Simulation summary

| crystal | system | theory | remark | result |
|---|---|---|---|---|
| β-Ga2O3 | Ga-site W, charge 0, spin 3/2, on the Ga site with 6 O at a mean 2.00 Å, about Cs symmetry, nucleus: Ga with 4 O at 1.82 to 1.86 Å, 3.4 Å from the atom with the most spin, mean of 2 alike | HSE06 | the isotropic part lacks core polarization | isotropic ⁶⁹Ga hyperfine coupling a 25.8 MHz; axial ⁶⁹Ga hyperfine coupling b (A∥ = a + 2b) 0.96 MHz |
| charge-compensated La/Sc co-doped polar orthorhombic ZrO2 (Pca2_1) with La on 6.25% and Sc on 6.25% of cation sites and vacancies on 3.12% of O sites | zero stress, one Zr28La2Sc2O62 special quasirandom structure (SQS) | HSE06 | not checked against measurements; a more distorted form of the stress-free polar phase is lower | lattice constant a 5.285 Å; lattice constant b 5.085 Å; lattice constant c 5.139 Å |